DFT results

Q: What does HSE06 give for a (100)-oriented H₆Li₃Rh surface [Pnma, #62] (top layer Li, then LiH₂, from the bulk band edges)?
A: The IP is 6.08 eV.